Within harmonic transition-state theory on RPBE//rev-vdW-DF2, the surface step SiHCl$_3$* → SiHCl$_2$* + Cl* on the Ni termination of δ-Ni$_2$Si(100) (cell axes b < a < c) covered beforehand with 5.7 CO per nm² (in-plane cell area 1.05 nm²) (remark: the layer rearranges into a higher form than its reference, and a lower one may exist; the saddle has no imaginary mode on a rigid slab; the barrier may be too low, as DFT didn't follow the whole path) is found to have a 300 °C reverse rate constant per site at unit coverages, log10(k/s⁻¹) of 1.5. Within r²SCAN+rVV10//rev-vdW-DF2, the MoSi$_2$(112) surface reaction MoO$_2$Br$_2$* → MoO$_2$Br* + Br* (tetragonal structure, Si-terminated slab, 16.9 at./nm² of preadsorbed Si) (in-plane cell area 1.24 nm²) (remark: the same calculation in rev-vdW-DF2 missed its lab check on clean surfaces' barriers; the layer has a lower arrangement that the search missed; the surface itself rearranges; counts from the reactant's rearranged layer; the top may be too high, as its layer is in a higher form than the reactant's) is found to have a transition-state level on the energy profile, with the gas-phase reactant as zero of -2.87 eV and a change in transition-state energy from the clean surface, with both energies relative to the gas of 0.55 eV. An isolated 0.63 nm thick (01$\bar{1}$2) slab of Pt$_2$Al$_3$ in P$\bar{3}$m1 (9-layer slab) was studied in DFT-r2SCAN (remark: this method missed its lab check on elements' work functions), where its WF equals 4.53 eV. the first intermediate in the aqueous cleavage of the Si-Si bond of Si(OH)2-Si on an edge of a ten-atom cage cut from silicon and capped with H, as on a (100) face (a cluster model of silicon) by water (helped by NH3) (3 further explicit waters, etchant at 1 mol/L, associative path; at this point: adduct) was studied in ωB97M-V/SMD//B3LYP-D4, where its Wiberg bond order (WBO) of the silicon–silicon bond to the leaving group equals 0.84, its IAO partial charge of the central Si equals 1.26 e and its charge of the departing Si atom in the intrinsic atomic orbital basis equals -0.07 e. Within DFT-r2SCAN, a Zn atom (bonded to 4 O; 2.45 Å from the defect) at interstitial H (charge +1; as a hydroxyl; nearest metals In at 2.4 Å, Zn at 2.4 Å, Zn at 2.5 Å, Zn at 2.6 Å and Zn at 2.7 Å) in amorphous phase of In-Ga-Zn-O with 2:1:3 cation stoichiometry (remark: not checked against measurements; a learned potential made the glass; without the cell's charged background, about 0.2 eV higher per unit of positive charge; with the core hole its sign may differ) is found to have an initial-state Zn 1s core-level shift (CLS) from the mean Zn binding energy in the defect-free film of 0.00 eV and a Zn 1s BE shift (initial state only, same atom, defective minus pristine) of 0.18 eV. Within HSE06-D3(BJ)//r²SCAN+rVV10, the reaction Ta-N-H* + Si2Cl6 → Ta-N-Si(SiCl3)Cl2* + HCl (next cycle's ligand exchange; following N-H* + TaCl5 → N-TaCl4* + HCl and then N-TaCl4* + NH3 → N-TaCl3(NH2)* + HCl and then N-TaCl3(NH2)* + NH3 → N-TaCl2(NH2)2* + HCl and then N-TaCl2(NH2)2* + NH3 → N-TaCl(NH2)3* + HCl and then N-TaCl(NH2)3* + NH3 → N-Ta(NH2)4* + HCl; the grafted Ta is bonded to one NH of the surface; SiCl3 = trichlorosilyl) on β-Si3N4(0001) with 6.0 NH2 and 6.0 NH per nm² (1.50 nm² cell) (remark: r2SCAN+rVV10 missed its lab check on barriers; a higher saddle may lie on the way; other bonds change too) is found to have a reverse barrier height measured from the adsorbed product state of 1.09 eV and an overall activation energy (maximum energy increase from any state to any later state, including desorption) of 1.17 eV. The band of the N-H stretch of weakly hydrogen-bonded NH bonded to three Al (the higher in wavenumber of 2 such; one mode per cell) at the reacting site after the step O-H* + MoO2Cl2 → O-MoO2Cl* + HCl on (10$\bar{1}$0) surface of AlN with one OH group bonded to each outermost aluminum and one hydrogen atom to each outermost nitrogen (in-plane cell area of 0.9 nm²) was studied in DFT-PBEsol (remark: the product may have lower forms), where its harmonic vibrational wavenumber ν̃ equals 3266 1/cm. the reaction Al(EtCp)I* → Al(EtCp)* + I* on Al/Co-terminated CoAl(110) was studied in harmonic transition-state theory on r²SCAN+rVV10//rev-vdW-DF2 (remark: the same calculation in rev-vdW-DF2 missed its lab check on barriers; an adsorbate's ring lies on the surface, and has nearly left its metal; an earlier saddle may be higher; the slab's lower magnetic state isn't used), where its log10 k$_f$(200 °C) in s⁻¹ equals 5.6, its log10 k$_f$(300 °C) in s⁻¹ equals 6.7 and its log10 k$_f$(400 °C) in s⁻¹ equals 7.5. Within dielectric-dependent range-separated hybrid r²SCAN, intralayer H interstitial in free-standing monolayer 1T-ZrSe$_2$ (remark: the same atoms are lower as another defect; such values missed their lab check) is found to have a (-/+) level relative to the valence band maximum of 0.80 eV, a (-/+) level's depth below the conduction band minimum of 1.02 eV and a position of the +1/-1 defect transition level relative to E$_{vac}$ of -5.69 eV. Within r²SCAN ΔSCF on r²SCAN+rVV10 geometries, a Si atom (bonded to 2 H and 2 N, and to 4 Mo of the surface) of intact adsorbed SiH2(NHtBu)2 on adsorbate-free Mo(110) (adsorption density 0.65 nm⁻²) (remark: not checked against measurements; at best metastable, as a reacted form is lower) is found to have a core-level Si 2p3/2 binding-energy shift (relative to Si bonded to 2 H and 2 N in gaseous SiH2(NHtBu)2, after adding the adsorbate-free surface's work function) of -0.82 eV, an initial-state part of the Si 2p3/2 shift (relative to Si bonded to 2 H and 2 N in gaseous SiH2(NHtBu)2, after adding the adsorbate-free surface's work function) of 2.08 eV and a final-state (screening) part of the Si 2p3/2 shift (relative to Si bonded to 2 H and 2 N in gaseous SiH2(NHtBu)2, after adding the adsorbate-free surface's work function) of -2.90 eV. the gas-phase protolysis Co(acac)2 + HN(CH3)2 → Co(N(CH3)2)(acac) + Hacac (Hacac: acetylacetone (enol), acac: acetylacetonate) was studied in ωB97X-D3(BJ), where its H-O bond length in the second product (bond formed by the reaction) equals 1.01 Å and its H-O Mayer BO (bond formed, product 2) equals 0.86. interfacial O in the Ir(111)/N-TiN(111) coincidence interface (N-terminated TiN) (1 solute per 1.02 nm², 16:13 surface unit cell match, twist angle 13.9°, TiN strain 0.8% and 0.8%) was studied in DFT-PBEsol (remark: not checked against measurements; an idealized interface, with no sites tried inside the TiN), where its segregation energy at the most stable site, relative to a substitutional site in bulk Ir (negative = favorable segregation) equals -2.75 eV. Within r²SCAN+rVV10, a parallel bilayer of GaSe-type AlS on HfS2 sliding from AbC AbbA to AbC BccB stacking (site order bottom to top, uppercase = anion, coherently strained layers) (remark: not checked against measurements) is found to have a sliding barrier out of AbC AbbA stacking of 16.98 meV per unit cell, a sliding barrier normalized by interface area, starting from AbC AbbA stacking of 1.521 meV Å⁻², a ΔE$_{slide}$ out of AbC BccB stacking of 7.67 meV per unit cell and a peak interlayer shear stress (out of AbC AbbA stacking) of 337 MPa. A pair made of a carbon monovacancy and substitutional boron on the carbon site in 3C-carborundum (3C polytype, charge 0, spin 1/2, about Cs symmetry, nucleus: C with 4 Si at 1.86 to 1.90 Å, 4.83 Å from the atom with the most spin, mean of 2 alike) was studied in r²SCAN on HSE06 geometries, where its site spin magnetisation (Voronoi-cell integration) equals 0.034 electrons. An O atom (of a hydroxyl; neighbours Ga at 1.86 Å (which has 5 O), In at 2.26 Å (6 O); H at 0.982 Å; 0.98 Å from the defect) at interstitial H (charge +1; as a hydroxyl; nearest metals Ga at 2.3 Å, Ga at 2.5 Å, Ga at 2.7 Å, In at 2.9 Å and In at 3.1 Å) in amorphous In-Ga-O with In:Ga = 1:5 (smeared by 1 eV, energy axis anchored to the peak position measured for ZnO) was studied in r²SCAN with half a core hole (remark: not checked against measurements; a learned potential made the glass), where its X-ray absorption cross section at the single peak of the oxygen K edge equals 1.36 Mb. gaseous AcOnBu (name: butyl acetate) was studied in G0W0@ωB97X-D3(BJ)//ωB97X-D3(BJ), where its ionization energy of occupied level 13, counted from the highest, degenerate levels grouped equals 16.2 eV, its ionization energy of occupied level 14, counted from the highest, degenerate levels grouped equals 16.8 eV, its ionization energy of occupied level 15, counted from the highest, degenerate levels grouped equals 16.9 eV, its ionization energy of occupied level 16, counted from the highest, degenerate levels grouped equals 18.9 eV and its ionization energy of occupied level 17, counted from the highest, degenerate levels grouped equals 19.8 eV. Within PBEsol on HSE06 geometries, a Si dangling bond (backed by two Si and one O) (charge +1; 0.9 Å into the Si from the interface; nearest its centre are Si at 0.0 Å, O at 1.6 Å and Si at 2.3 Å) in a stack of HfO$_2$-covered Si(001) (remark: atoms' shifts narrowly missed their lab check; one small model of the interface) is found to have a defect-induced initial-state Si 2p core-level shift for one atom 3.4 Å from the defect center of 0.39 eV, a defect-induced Si 2p core-level binding energy shift (initial-state approximation, mean of 2 atoms at 3.8 Å from the defect centre, lower-valued of 2 groups there) of 0.25 eV, a defect-induced chemical shift of the silicon 2p binding energy (initial state, one atom, higher-valued of 2 environments at 3.8 Å from the defect centre) of 0.32 eV, a defect-induced initial-state O 1s core-level shift for one atom 3.8 Å from the defect center of 0.08 eV, a mean defect-induced chemical shift of the silicon 2p binding energy (initial state, 2 atoms at 3.9 Å from the defect centre) of 0.29 eV and a defect-induced initial-state O 1s core-level shift for one atom 3.9 Å from the defect center of 0.15 eV. Within rev-vdW-DF2, the reaction CO* → C* + O* on Si-terminated tetragonal WSi2(112) precovered with 14.5 Si per nm² (in-plane cell area 1.24 nm²) (remark: this method missed its lab check on clean surfaces' barriers; the surface itself rearranges; the layer rearranges into a lower form than its reference; an adsorbed state may be short-lived; the search may have missed a lower arrangement of the layer) is found to have a reverse reaction barrier with respect to separately adsorbed products of 2.55 eV. A pair made of substitutional silicon on the hafnium site and substitutional carbon on the oxygen site in polar orthorhombic hafnium(IV) oxide in Pca2$_1$ (charge +4, at a 4-fold site of O, C1 symmetry, local vibrational mode: the 3rd highest of 5) was studied in DFT-r2SCAN (remark: its lab check passed, but had no case like this), where its ω$_{harm}$ equals 904 1/cm, its harmonic wavenumber for ²⁸Si → ³⁰Si isotopic substitution at the Si atom of the defect equals 894 1/cm and its harmonic frequency ω with an O atom 1.66 Å away from the defect's Si labeled as ¹⁸O instead of ¹⁶O equals 890 1/cm. CH$_3$N(CH$_2$)CH$_2$CH(CH$_3$)O* on Al/Cu-terminated θ-CuAl$_2$(101) was studied in rev-vdW-DF2 (remark: this method missed its lab check; the surface itself rearranges), where its formation energy (gas-phase reference states: CH$_4$, NH$_3$, H$_2$O, H$_2$) equals 3.16 eV. Within ωB97X-D3(BJ), the transition state of the gas-phase ligand exchange TaI5 + Al(N(CH3)2)3 → Ta(N(CH3)2)I4 + Al(N(CH3)2)2I (singlet pathway, elementary step 2 of 2) is found to have a r_Al–I (bond formed during the reaction) of 2.49 Å and an Al-I Mayer bond order (bond formed by the reaction) of 0.93. interstitial O near the interfaces of the HfO$_2$/SiO$_2$/Si(110) structure (3.3 Å into the Si from interface 1, the upper (110) face of Si against SiO2, bonded to 2 Si at charge 0) was studied in DFT-HSE06 (remark: one site in one model), where its integrated spin density in charge state 0 equals 0.00 μ_B, its nearest-neighbour distance of the O atom (O–Si), q = 0 equals 1.629 Å and its IAO partial charge on O (charge state 0) equals -0.91 e. Within r²SCAN with HSE06 band edges, substitutional rhenium on the silicon site in zircon-type ZrSiO$_4$ (remark: spin-orbit coupling matters here, and is left out; less sure for a partly filled d or f shell; the host's gap may be too narrow) is found to have a (-/0) level relative to the valence band maximum of 5.01 eV, a (-/0) level's depth below the conduction band minimum of 1.44 eV, a (3-/-) level relative to the valence band maximum of 5.44 eV and a (3-/-) level's depth below the conduction band minimum of 1.01 eV. an isolated Sb adatom at the A step of stepped Pd(111) (square microfacet) was studied in RPBE (remark: not checked against measurements; the slab's magnetism may be an artefact), where its adatom adsorption energy at the lower step edge, referenced to the isolated atom (negative if bound) equals -4.629 eV.